Q: What does r2SCAN-D4//ωB97X-D3(BJ) give for gaseous PbMe4 (name: tetramethyllead) (remark: not checked against measurements; the ion is at best metastable)?
A: The adiabatic electron affinity Eea is -0.10 eV and the anion vertical detachment energy is 1.00 eV.

Q: What does CCSD(T)//ωB97X-D3(BJ) give for gaseous TeF (name: tellurium monofluoride)?
A: The adiabatic electron affinity Eea is 2.13 eV.

Q: What does r2SCAN-D4//ωB97X-D3(BJ) give for gaseous SiCl(NH2)3 (name: triaminochlorosilane) (remark: not checked against measurements; the ion is at best metastable)?
A: The adiabatic electron affinity (optimised anion fragmented but still loosely held together) is -0.68 eV and the VDE of the anion (dissociated into weakly bound fragments) is 2.99 eV.

Q: What does B2GP-PLYP-D3(BJ)//ωB97X-D3(BJ) give for gaseous CoH(CO)3 (name: tricarbonylhydridocobalt) (remark: not checked against measurements; the double hybrid and the other functionals disagree; spin-contaminated)?
A: The adiabatic electron affinity Eea is 0.69 eV and the anion vertical detachment energy is 1.29 eV.

Q: What does ωB97M-V//ωB97X-D3(BJ) give for gaseous GeMe2(OSiH3) (name: dimethyl(siloxo)germanium) (remark: not checked against measurements)?
A: The adiabatic electron affinity Eea is 1.86 eV.

Task: estimate the ωB97M-V//ωB97X-D3(BJ) result for gaseous Co(NO)(N2) (name: (dinitrogen)(nitrosyl)cobalt) (remark: not checked against measurements; spin-contaminated).
Answer: adiabatic electron affinity Eea 1.14 eV

Q: What does ωB97M-V//ωB97X-D3(BJ) give for gaseous Cu(C2Me2) (name: (2-butyne)copper) (remark: not checked against measurements)?
A: The adiabatic electron affinity (optimised anion fragmented but still loosely held together) is 0.84 eV.

Q: What does PBE0-D3(BJ)//ωB97X-D3(BJ) give for gaseous Ge(NMe2) (name: (dimethylamido)germanium) (remark: not checked against measurements; a ground state's spin is unsure)?
A: The adiabatic electron affinity Eea is 0.38 eV and the anion vertical detachment energy is 0.65 eV.

Task: estimate the CCSD(T)//ωB97X-D3(BJ) result for gaseous Si(OEt)2 (name: diethoxosilicon) (remark: not checked against measurements; more diffuse functions might bind the anion more; the ion is at best metastable).
Answer: adiabatic electron affinity Eea -0.22 eV and anion vertical detachment energy 0.10 eV